Computed values

## MgZn3Se2Te2 (space group C2)
HSE06 hybrid DFT results
remark: doubtful: it includes the strain energy of another functional's geometry
Zn$_2$SeTe–Mg$_2$SeTe mixing energy (I$\bar{4}$2d endmembers as reference): 7.504 meV atom⁻¹